PBE0 gives KLaZr2O6 [P4/mmm] (on the lattice of KLaTi2O6) a computed minimum direct band gap of 5.596 eV. optB88-vdW predicts that PbSi3C4 [P3m1] has a computed minimum direct band gap of 1.150 eV.